Calculated properties

With DFT (r2SCAN), we obtain for layered hexagonal (held flat) ZnO with Ca on 4.17% of the cation sites (stress-free, one quasi-random Zn46Ca2O48 cell) (remark: not checked against measurements) a lattice constant a of 3.439 Å and a c lattice parameter of 4.485 Å.

Calculations on an N dangling bond (backed by two Si) near the interface of nitrided SiO2 on Si(001) (1.9 Å into the amorphous SiO2 from interface 2, total charge +1, reaction: N-H → bare N + H in a nearby bond) with HISS (remark: one path at one site in one model; a carrier stays in the bands, so the reacting atoms have another charge; not checked against measurements) yield an Ea (forward) of 4.29 eV, a backward barrier of 1.04 eV and an energy difference between final and initial states, E_f − Ei of 3.24 eV.

Calculations on phenol adsorbed on hydroxylated monoclinic ZrO2(-111), with 4.5 bridging OH per nm² (adsorbed as the whole molecule, 0.75 per square nanometre) with ωB97M-V//r²SCAN+rVV10 (remark: not checked against measurements; at best metastable, as a reacted form is lower in r2SCAN+rVV10; a bond of the surface opens) yield an adsorbate binding energy Eb (more negative = stronger binding) of -1.60 eV.

With RPBE on r²SCAN+rVV10 geometries, we obtain for one cadmium atom on an unsupported 1T-phase PtSe2 monolayer with one selenium vacancy on the upper side (remark: not checked against measurements; assumes that the spin changes freely) a through-sheet diffusion barrier from above, starting at the landing site of 1.55 eV and a ΔE‡ for upward passage through the sheet, relative to the landing site on the lower face of 1.08 eV.

With detailed balance with unit sticking on optB88-vdW//rev-vdW-DF2, we obtain for CH2NH surface species on a Mo5Si3(110) slab with silicon termination (remark: the same calculation in rev-vdW-DF2 missed its lab check on binding energies) a log₁₀ of the desorption rate coefficient in s⁻¹ at 200 °C of -4.6, a log₁₀ of the desorption rate coefficient in s⁻¹ at 300 °C of -0.7 and a log₁₀ of the desorption rate coefficient in s⁻¹ at 400 °C of 2.1.

With DFT (r2SCAN), we obtain for an O atom (bonded to 1 In, 1 Ga and 1 Zn; 3.77 Å from the defect) at an O vacancy holding one H (charge +1; as H on metal; the missing O was bonded to 2 In, 1 Ga and 1 Zn; nearest metals In at 1.8 Å, Zn at 2.2 Å, Ga at 2.2 Å, In at 2.5 Å and Zn at 3.4 Å) in amorphous In-Ga-Zn-O (In:Ga:Zn = 1:3:6) (remark: not checked against measurements; a learned potential made the glass; includes a lasting rearrangement of the glass; without the cell's charged background, about 0.2 eV higher per unit of positive charge; with the core hole its sign may differ) an O 1s binding energy shift in the initial-state approximation, relative to the O mean in the pristine film of -0.18 eV and an initial-state O 1s core-level binding energy shift relative to the same atom in the defect-free structure of 0.12 eV.

With PBEsol on r²SCAN+rVV10 geometries, we obtain for a rutile TiO2 supercell (8 formula units) with 2 Ga and 1 W substituting for Ti atoms (space group C2, lowest-energy configuration sampled, fully relaxed at zero pressure, a ≤ b in the parent rutile frame) (remark: this method missed its lab check) an optical dielectric constant ε_opt (E ∥ a) of 6.32, a high-frequency relative permittivity ε∞ in the b direction of 6.32 and an ε∞ (E ∥ c) of 7.17.

With rev-vdW-DF2, we obtain for CHNH adsorbed on the Mo(111) surface a Bader net charge Q_ads of -1.19 e, an adsorption-induced work function change at a coverage of one adsorbate per 1.2 nm² of -0.30 eV and a largest harmonic frequency of the adsorbed species of 3264 1/cm.

Calculations on gaseous IrOCl4 (name: tetrachlorooxoiridium) with ωB97M-V//ωB97X-D3(BJ) (remark: not checked against measurements) yield an adiabatic IP (cation undergoes rearrangement) of 10.04 eV, an adiabatic electron affinity of 4.78 eV and an E(neutral) − E(anion) at the anion's equilibrium geometry of 5.23 eV.

Calculations on GeH2 adsorbed on the clean Cu(111) surface (adsorbed as the whole molecule, 1.14 per square nanometre) with r²SCAN+rVV10 (remark: at best metastable, as a reacted form is lower in r2SCAN+rVV10) yield a slab deformation energy of 0.07 eV, a ΔE_def of the adsorbate of 0.22 eV, an adsorbate-surface interaction energy relative to the deformed fragments of -3.04 eV, a non-local dispersion part of the adsorption energy of -0.26 eV, a change in zero-point energy upon adsorption of 0.07 eV and a highest adsorbate harmonic frequency of 1292 1/cm.

With r²SCAN ΔSCF on r²SCAN+rVV10 geometries, we obtain for a surface O atom (bonded to H and Ga, and to Hf of the adsorbate; 0.8 Å above the adsorbate-free surface's top heavy atom) beside the adsorbed product of the step O-H* + HfCl4 → O-HfCl3* + HCl on amorphous InGaZnO4 surface at a coverage of 6.9 OH per nm² (at a coverage of 0.86/nm²) (remark: its lab check passed, but had no case like this; one small patch, and a learned potential made the glass; the surface is metastable, as it has a lower form; the product may have lower forms) an EB(O 1s) (adsorbate-free surface E_vac = 0, calibrated to one experimental line) of 537.84 eV, an oxygen 1s core-electron binding energy shift (ΔCEBE) from the same level in the substrate of 3.29 eV, an O 1s BE shift from the substrate line (initial-state part only) of 1.85 eV and a core-hole screening contribution to the O 1s BE shift relative to the substrate signal of 1.44 eV.

With r²SCAN + defect scattering theory, we obtain for Cl substituting for Si in ZrSi2 in No. 63 (Wyckoff 4c site of Si, shortest interatomic distance 2.39 Å (to Si)) (remark: not checked against measurements) an orientationally averaged specific residual resistivity (dilute limit) of 26.1 μΩ cm per at.%, a dρ_0,a/dc (c → 0) of 17.9 μΩ cm per at.%, a b-axis residual resistivity per atomic percent in the dilute limit of 44.9 μΩ cm per at.% and a Δρ0,c per at.% in the dilute limit of 15.4 μΩ cm per at.%.

With RPBE//PBE0-D3(BJ), we obtain for the gas-phase reaction CoH(PF3)4 → CoH(PF3)3 + PF3 (remark: the same calculation in ωB97M-V missed its lab check) a molar reaction enthalpy at 298 K of 135.5 kJ mol⁻¹.

With ωB97X-D3(BJ), we obtain for gaseous InClI2⁻ (doublet, anion of: chlorodiiodoindium) a zero point energy (ZPE) of 0.052 eV.

With r²SCAN+rVV10, we obtain for the reaction Si-O + H2O → Si-OH + H-O of one molecule with one Si-O bond in densified amorphous SiO2 (at one 1.65 Å bond picked for a low transition state, with the attacked Si bonded to 4 O, and the leaving O to 2 Si at an angle of 123° to the bond, at the transition state) (remark: the glass is a bond-switching model) a net atomic charge on the attacked Si (Bader) of 3.27 e, a leaving O Bader charge of -1.55 e, a Bader effective charge of the O atom originating from the molecule of -1.40 e and a transferred-H Bader charge of 0.68 e.

With r²SCAN+rVV10, we obtain for Ba-doped, O-deficient tetragonal Hf0.5Zr0.5O2 (P42/nmc) with Ba on 3.12% of cation sites and compensating vacancies on 1.56% of O sites (εxx = εyy = +1% referred to the polar phase's (001) plane, this phase's own lowest-energy orientation, one SQS realization, Zr16Hf15BaO63) (remark: not checked against measurements; the tetragonal cell is distorted, and is tetragonal only on average) a shortest lattice parameter of the pseudocubic cell of 5.093 Å, a second-longest pseudocubic lattice parameter of 5.100 Å and a longest pseudocubic lattice constant of 5.325 Å.